rev-vdW-DF2 predicts that the dissociation of adsorbed CH3CH2OH into adsorbed CH2CH2OH and H on CH2CHCH2-precovered Ru(0001) (2.9 CH2CHCH2 per nm²) (1.02 nm² cell) (remark: this method missed its lab check on clean surfaces' barriers; any barrier to entering the layer is left out) has an ETS relative to the gas-phase reactant of 0.22 eV.
r2SCAN+rVV10//rev-vdW-DF2 gives the reaction SiH4* → SiH3* + H* on Mo(110) precovered with 6.2 I per nm² (1.12 nm² cell) (remark: the same calculation in rev-vdW-DF2 missed its lab check on clean surfaces' barriers; any barrier to entering the layer is left out; the saddle is mainly another motion than the bond's breaking) an ETS relative to the gas-phase reactant of -0.15 eV.